nitrided SiO2 film on a 4H-SiC(11-20) substrate, C dangling bond (backed by three Si) (charge -1; 0.7 Å into the 4H-SiC from the interface; nearest its centre are C at 0.0 Å, Si at 1.8 Å and Si at 1.8 Å) in a stack by PBEsol on HSE06 geometries (remark: atoms' shifts narrowly missed their lab check; one small model of the interface) → defect-induced initial-state C 1s binding-energy shift for one atom 3.0 Å from the defect center (higher-valued of 2 site types at that distance) -0.55 eV, defect-induced initial-state C 1s binding-energy shift averaged over 3 atoms 3.1 Å from the defect center -0.60 eV, defect-induced N 1s BE shift in the initial-state approximation (one atom, 3.1 Å from the defect center) -0.56 eV, defect-induced Si 2p BE shift in the initial-state approximation (one atom, 3.2 Å from the defect center) -0.52 eV, defect-induced O 1s BE shift in the initial-state approximation (one atom, 3.4 Å from the defect center) -0.56 eV, defect-induced Si 2p BE shift in the initial-state approximation (one atom, 3.5 Å from the defect center) -0.48 eV